NiAs-type AlP (P63/mmc), at 8 GPa by HSE12s -> volume per atom 14.9 Å3/atom
MgCd2Zn3Se6 (magnesium cadmium zinc selenide) (P3m1, No. 156) by DFT (PBEsol) -> ΔH_f -0.70 eV per atom
lithium hafnium chloride (Li2HfCl6) (R-3, No. 148), -2% uniaxial strain parallel to [11-20] by PET-OMat-S+D3(BJ) (machine-learned potential) -> frequency of the lowest Γ-point optical mode (negative values denote imaginary frequencies) 87.85 1/cm
Ga2CuLiSe3S (P1, No. 1) by DFT (PBEsol) -> ΔH_f -0.71 eV per atom
B2NP (Pmn21, No. 31) by DFT-LDA -> volume per atom 8.4 Å3/atom
ScInGaN3 (P3m1), -0.75% uniaxial strain along [0001] by r2SCAN meta-GGA -> strain energy 0.818 meV per atom, longitudinal stress in uniaxial tension (+) or compression (−) -2.901 GPa
La-Zn-Al compound LaZn3Al (I4mm, No. 107) by r2SCAN meta-GGA -> ΔH_f -0.42 eV per atom
WHf3O8 (P-6m2) by r2SCAN+rVV10 (remark: without LO-TO splitting) -> maximum zone-center phonon frequency (no LO-TO splitting) 733 1/cm